With r2SCAN+U+rVV10, we obtain for orthorhombic Na4AgVCl8 [Cmmm] a computed minimum vertical gap between the valence and conduction bands of 1.05 eV. Calculations on monoclinic Sr2NpMoO6 [P2_1/c] with HSE yield a computed minimum vertical gap between the valence and conduction bands of 1.49 eV. Calculations on tetragonal SrAg2Se2 [I4/mmm] with HSE yield a computed minimum vertical gap between the valence and conduction bands of 1.46 eV and a computed energy gap including spin-orbit interaction of 1.25 eV. With HSE, we obtain for MnIrO6 [C2] a computed minimum vertical gap between the valence and conduction bands of 1.61 eV. Calculations on tetragonal FrLiMgS2 [I-4m2] with HSE yield a computed minimum vertical gap between the valence and conduction bands of 4.27 eV, a computed energy gap including spin-orbit interaction of 4.17 eV and a computed lowest direct energy gap with spin–orbit effects of 4.17 eV. With r²SCAN, we obtain for cubic MnRh2Se4 [Fd-3m] a computed minimum vertical gap between the valence and conduction bands of 0.73 eV. With HSE, we obtain for triclinic Ca2Cr(PO4)2·2H2O [P-1] a computed minimum vertical gap between the valence and conduction bands of 4.43 eV. With GW (G₀W₀@r2SCAN), we obtain for hexagonal Mg8ZnN6 [P6_3/mcm] a computed minimum vertical gap between the valence and conduction bands of 2.62 eV, a quasi-particle pole strength at the valence band top of 0.74, a Z factor at the conduction band edge of 0.80, a computed energy gap including spin-orbit interaction of 2.62 eV and a computed lowest direct energy gap with spin–orbit effects of 2.62 eV. With HSE, we obtain for triclinic TlAuVCl6 [P1] a computed minimum vertical gap between the valence and conduction bands of 1.81 eV and a computed energy gap including spin-orbit interaction of 1.59 eV. Calculations on triclinic Sr4PbPt4O11 [P-1] with HSE yield a computed minimum vertical gap between the valence and conduction bands of 1.81 eV, a computed energy gap including spin-orbit interaction of 1.69 eV and a computed lowest direct energy gap with spin–orbit effects of 1.69 eV. With HSE, we obtain for (NH4)2NbCl6 [Fm-3m] a computed minimum vertical gap between the valence and conduction bands of 1.65 eV. With HSE, we obtain for monoclinic Cs3HoEr2S6 [C2/m] (remark: 4f levels left out) a computed minimum vertical gap between the valence and conduction bands of 3.37 eV. Experiment gives SiTe (amorphous) an optical gap of 1.24 eV (mobility edge to mobility edge transition, pump-probe reflectivity). Calculations on orthorhombic SiTe [Cmc2_1] with r2SCAN+rVV10 yield a computed minimum vertical gap between the valence and conduction bands of 0.73 eV and a computed energy gap including spin-orbit interaction of 0.60 eV. Calculations on orthorhombic BaSrMgSb2 [Cmc2_1] with r2SCAN+rVV10 yield a computed minimum vertical gap between the valence and conduction bands of 1.05 eV and a computed energy gap including spin-orbit interaction of 0.70 eV. With HSE, we obtain for triclinic Na2GaTiCl6 [P1] a computed minimum vertical gap between the valence and conduction bands of 2.52 eV. With r2SCAN+rVV10, we obtain for triclinic C22H16Cd3N30S6 [P-1] a computed minimum vertical gap between the valence and conduction bands of 3.68 eV.